DFT results

We ran r2SCAN-L on As substituting for Si (9-fold site) in MgRh6Si4 in P-6m2 (1 in 12) and found that its density of states within about 0.4 eV of the Fermi level is 0.381 states/eV per atom.
When Ge substituting for Si (next to 6 Hf, 2 Pd and 1 Si) in Hf3Pd4Si4 in Immm (12.5% Ge) is calculated with HSE06 hybrid DFT, the density of states within about 0.4 eV of the Fermi level is 0.224 states/eV per atom.